Calculated properties

CHC(C)C(ads) → CHCC(ads) + C(ads) on Ru(10-15) | rev-vdW-DF2 (remark: not checked against measurements) | reaction energy E$_{rxn}$, non-interacting separate adsorbates -1.18 eV
the reaction MoO2I* → MoOI* + O* on Mo(321) | RPBE//rev-vdW-DF2 (remark: this method puts whole depositions too far uphill) | reaction energy E$_{rxn}$, non-interacting separate adsorbates -1.00 eV